Computed values

Within r2SCAN+U, NbV2O6 in No. 1 is found to have a ρ of 4.69 g cm⁻³ and an energy relative to competing phases of 67 meV atom⁻¹.
The (100) surface of La12Ni6Te in Im-3 (no spin) was studied in DFT (r2SCAN), where its work function equals 2.85 eV.
Within DFT (r2SCAN), FeCo4Al5 in No. 123 is found to have a volume per atom of 11.5 Å^3/atom.
AcBiSe in P4/nmm was studied in r2SCAN+rVV10, where its ρ equals 9.00 g cm⁻³, its energy relative to competing phases equals -83 meV atom⁻¹, its cohesive energy of the solid equals 4.71 eV atom⁻¹ and its density of states at the Fermi level equals 0.10 per eV per atom.